{"compound": "KAg3Mn(CN)6", "space_group": "P312", "method": "DFT (r2SCAN)", "principal EFG component Vzz at the N site [×10²¹ V/m²]": -6.94, "η of the EFG at N": 0.03, "magnitude of the N quadrupole coupling constant [MHz]": 3.43, "highest-frequency N NQR line [MHz]": 2.60}
{"compound": "BaSr2Pd", "space_group": "Cmcm", "method": "r2SCAN+rVV10", "principal EFG component Vzz at the Ba site [×10²¹ V/m²]": 4.15, "η of the EFG at Ba": 0.81, "magnitude of the Ba quadrupole coupling constant [MHz]": 23.7, "highest-frequency Ba NQR line [MHz]": 13.1, "principal EFG component Vzz at the Sr site [×10²¹ V/m²]": 2.34, "η of the EFG at Sr": 0.32}
{"compound": "sodium bismuth fluoride (NaBiF₄)", "space_group": "No. 123", "method": "DFT (r2SCAN)", "principal EFG component Vzz at the Na site [×10²¹ V/m²]": -0.065, "η of the EFG at Na": 0.00, "magnitude of the Na quadrupole coupling constant [MHz]": 0.164, "highest-frequency Na NQR line [MHz]": 0.082, "principal EFG component Vzz at the Bi site [×10²¹ V/m²]": 6.65, "η of the EFG at Bi": 0.00}
{"compound": "Mg2MnB6", "space_group": "Pbam", "method": "DFT (r2SCAN)", "principal EFG component Vzz at the Mn site [×10²¹ V/m²]": 5.10, "η of the EFG at Mn": 0.38, "magnitude of the Mn quadrupole coupling constant [MHz]": 40.7, "highest-frequency Mn NQR line [MHz]": 11.9}